DFT results

Ba3CS (P4/nmm) by r2SCAN → mean atomic volume 40.9 Å3/atom
HfNi3H (Pm-3m) by r2SCAN (remark: the magnetic order is undecided) → magnetic moment per atom 0.12 μB per atom
Zn2P2S6 (C2/m) by r2SCAN+rVV10 → shear modulus 21 GPa, Young modulus 52 GPa
ordered Sc0.75In0.25N (Pm-3m) by r2SCAN → theoretical density 5.41 g/cc, decomposition energy ΔE_d (compound minus competing phases) 89 meV per atom, cohesion energy 5.77 eV/atom
Sr4Ni2O7 (P21/c) by PBEsol+DMFT at 600 K, paramagnetic → largest single-axis instantaneous local moment from dynamical mean-field theory 1.36 μ_B, maximum persistent local moment μ_loc (one Cartesian component, paramagnetic DMFT) 0.90 μ_B, paramagnetic DFT+DMFT gap 0.3 eV
Rh2O3(II)-type Ga2O3 by DD-RSH-CAM with spin-orbit coupling → theoretical energy gap 5.44 eV; vs observed: Ga2O3 (β): band gap 4.6 eV (bulk sample, REELS)
Ca3AsP (Pnma) by r2SCAN → formation energy from the elements -1.36 eV/atom
Cu3GaO6 (Pc) by r2SCAN → magnetic moment per atom 0.00 μB per atom